With RPBE, we obtain for diffusion of the pair of substitutional Ag and a vacancy on Ru sites along the Σ5 (310)[001] symmetric tilt grain boundary in CsCl-type RuAl (remark: not checked against measurements) a segregation energy from the same defect in bulk RuAl (negative if bound) of -1.34 eV.